Simulation summary

Task: estimate the DFT-r2SCAN result for an O atom (bonded to 2 In, 1 Ga and 1 Zn; 2.96 Å from the defect) at interstitial H (charge -1; as H on metal; nearest metals In at 1.9 Å, In at 2.3 Å, Ga at 3.2 Å, In at 3.2 Å and In at 3.3 Å) in a-InGaZnO4 at a low density of 5.53 g/cm³ (remark: such values missed their lab check; a learned potential made the glass; usually not the lowest form at this charge).
Answer: ¹⁷O quadrupolar coupling constant C_Q -2.11 MHz and EFG tensor asymmetry 0.73